{"formula": "amorphous multicomponent oxide with In, Ga and Zn cations in a mole ratio of 3:2:1", "case": "Ga atom (bonded to 4 O; 3.75 Å from the defect) at an O vacancy holding one H (charge +1; as H on metal; the missing O was bonded to 2 In and 1 Zn; nearest metals In at 1.9 Å, Zn at 2.3 Å, In at 2.6 Å, Ga at 2.9 Å and Ga at 3.3 Å)", "xc": "HSE06 on r2SCAN geometries", "remark": "such values missed their lab check; a learned potential made the glass; includes a lasting rearrangement of the glass", "C_Q(⁷¹Ga) [MHz]": 27.1}
{"formula": "bare C54-phase TiSi2(001)", "case": "C atom (bonded to H and 2 O, and to Si of the surface) of intact adsorbed HCOOH, at a coverage of 0.64/nm²", "xc": "r2SCAN ΔSCF on r2SCAN+rVV10 geometries", "remark": "its lab check passed, but had no case like this; the thin slab distorts; the surface is metastable, as it has a lower form", "C 1s binding energy (referenced to the Fermi level, calibrated to one measured line) [eV]": 287.17}
{"formula": "a shorted capacitor of wurtzite AlN (0001) between B-ended TiB2(0001) electrodes", "case": "8 cation planes thick, AlB2-type TiB2 strained to fit the film, abrupt single-domain model", "xc": "TASK on r2SCAN+rVV10 geometries", "remark": "not checked against measurements", "electric field in the film perpendicular to the interfaces (positive in the polarisation direction) [MV/cm]": 7.7}
{"formula": "diamond cubic silicon", "sg": "Fd-3m", "case": "substitutional B dopant neighboring Ni in an interstitial position, total spin moment of 1 μB in the 0 charge state and 0 μB in the -1 charge state", "xc": "r²SCAN", "remark": "one vibration describes it poorly; such values missed their lab check", "ħω_eff, charge state q = 0, along the 0/-1 configuration coordinate [meV]": 13, "Huang–Rhys factor S for relaxation in charge state -1 from the geometry of charge state 0": 8.6, "ħω_eff, charge state q = -1, along the 0/-1 configuration coordinate [meV]": 14, "full width at half maximum of the emission band at 0 K for electron capture at charge 0 [eV]": 0.04}
{"formula": "H-terminated Ge(100)-(2×1) (one H per dimer atom)", "case": "C atom (in C3H9Si; bonded to 3 H and Si; one of 3 alike) of the adsorbed product of the step Ge-H* + SiMe3(NMe2) → Ge-SiMe3* + HNMe2, at a coverage of 0.78/nm²", "xc": "r2SCAN on r2SCAN+rVV10 geometries", "remark": "the product may have lower forms", "atoms-in-molecules (AIM) charge on C in the ground state [e]": -0.74, "Bader charge on core-ionised C, counting the hole's positive charge [e]": -1.42, "Bader electrons gained by the adsorbate upon core-hole creation (overestimates the charge transfer)": 0.37, "difference between the highest and lowest initial-state C 1s shifts of like atoms [eV]": 0.08}
{"formula": "In-Gd co-doped wurtzite AlN with 16.7% In and 16.7% Gd on the cation sites", "case": "σ = 0, monodomain, single SQS configuration, Al32In8Gd8N48", "xc": "PBEsol", "remark": "the same calculation in r2SCAN+rVV10 missed its lab check", "d33 piezoelectric coefficient [pm/V]": 9.5, "d31 piezoelectric coefficient [pm/V]": -4.3, "d15 piezoelectric coefficient [pm/V]": -5.9, "d33,f of a substrate-clamped film along the c axis [pm/V]": 5.94}
{"formula": "intermediate in the aqueous oxidation of the Si-Si bond of Si(OH)F-Si on an edge of a ten-atom cage cut from silicon and capped with H, as on a (100) face (a cluster model of silicon) by H2O2", "case": "3 further explicit waters, etchant at 1 mol/L, multistep oxidation; at this point: adduct", "xc": "B3LYP-D4/C-PCM", "Si–Si(leaving group) distance [Å]": 2.372}
{"formula": "glassy InGaZnO4", "case": "In atom (neighbours O at 2.03, 2.13, 2.15, 2.15 and 2.17 Å; nearest metal Ga at 2.93 Å; 2.33 Å from the defect) at an O vacancy (charge +1; the missing O was bonded to 3 In and 1 Ga; nearest metals In at 2.1 Å, In at 2.2 Å, In at 2.3 Å, Ga at 2.3 Å and Ga at 3.3 Å)", "xc": "LAK on r2SCAN geometries", "remark": "not checked against measurements; a learned potential made the glass; it may ionize in a larger cell; the isotropic part lacks core polarization; this form is never the stable one in HSE06", "¹¹⁵In Fermi contact hyperfine coupling [MHz]": 200, "principal value of A(¹¹⁵In) with the smallest magnitude [MHz]": 192, "¹¹⁵In A-tensor principal value (middle by absolute value) [MHz]": 193, "strongest principal hyperfine coupling to the indium-115 nucleus [MHz]": 214}
{"formula": "amorphous Si3N4 with surface densities of 4.3 NH2 and 4.3 NH per nm²", "case": "ethanol adsorbed, at a gas pressure of 10 Pa, in a 1.16 nm² simulation cell", "xc": "transition-state theory on optB88-vdW//r2SCAN+rVV10", "remark": "not checked against measurements; one patch of a glass that a learned potential made; the slab has a lower form", "common logarithm of the fraction of sites occupied by the intact molecule at equilibrium at 250 °C, disregarding reactions": -4.4}
{"formula": "gas-phase reaction SiF3(OiPr) → SiHF3 + Me2CO", "xc": "transition-state theory on CCSD(T)//PBE0-D3(BJ)", "remark": "not checked against measurements", "log10 k∞ (s⁻¹) at 200 °C": -20.6, "log10 k∞ (s⁻¹) at 300 °C": -14.7, "log10 k∞ (s⁻¹) at 400 °C": -10.6}
{"formula": "adsorbed WO2F on Si-terminated tetragonal WSi2(112)", "xc": "detailed balance with unit sticking on rev-vdW-DF2", "remark": "this method missed its lab check on binding energies", "log10 of the desorption rate constant in s⁻¹ at 200 °C": -29.4, "log10 of the desorption rate constant in s⁻¹ at 300 °C": -21.0, "log10 of the desorption rate constant in s⁻¹ at 400 °C": -15.1}
{"formula": "HfO2 in the polar orthorhombic Pca2_1 structure with Gd replacing 6.25% and Si replacing 3.12% of the cations, charge-balanced by vacancies on 1.56% of the O sites", "case": "stress-free, one Hf29Gd2SiO63 SQS, homogeneous ferroelectric reversal, oxygen shifting across the cation planes via the Pbcm phase", "xc": "PBEsol", "remark": "the same calculation in r2SCAN+rVV10 missed its lab check; real films switch at far lower fields", "intrinsic coercive field from max. dE/dP along the path, forward switching [MV/cm]": 20.5, "ideal coercive field from the steepest point of the switching energy profile, backward [MV/cm]": 20.8}